First-principles data

## La2FeScO6 (R-3)
DFT-PBE results
remark: not the ground state; doubtful
m_e*: 1.88 m0

## Ga₂AlN₃ (P3m1), P = 8 GPa
DFT-PBEsol results
m_e*: 0.24 m0

## BaPbW₂O₈ (I4̄)
DFT-PBEsol results
m_e*: 1.14 m0

## NaLaZr₂O₆ (Pmm2)
DFT-r2SCAN results
m_e*: 0.95 m0

## SnSiO₄ (C2)
DFT (LDA) results
m_e*: 0.60 m0

## Pb₈S₂Se₃Te₃ (Pm)
DFT-PBE results
m_e*: 0.51 m0

## KMgYN₂ (P4̄m2), P = 2 GPa
DFT-PBEsol results
m_e*: 0.33 m0

## BaMoS₄ (I4₁/a)
AM05 results
remark: doubtful: the result may have an error that comes from the set-up or the analysis
m_e*: 1.53 m0

## CdPb₃STe₃ (Pmm2)
DFT-PBEsol results
m_e*: 0.52 m0

## Ge₂Si₃ (C2/m)
DFT-PBEsol results
remark: doubtful
m_e*: 0.26 m0

## W₂S₃Te (Imm2), +1.2% equibiaxial strain in (010)
PBE+D3(BJ) results
m_e*: 0.42 m0

## GaSc₄N₅ (R3m)
DFT-PBE results
m_e*: 0.30 m0

## HfZrTi₂O₈ (Cm)
DFT-r2SCAN results
remark: doubtful
m_e*: 2.35 m0

## ScInAlN₃ (P3m1), -2.25% equibiaxial strain in (101̄0)
mBJ results
m_e*: 0.69 m0

## calcium metaplumbate (CaPbO₃) (I4/mcm)
LAK results
m_e*: 0.18 m0

## rutile hafnium dioxide
DFT-PBEsol results
m_e*: 0.72 m0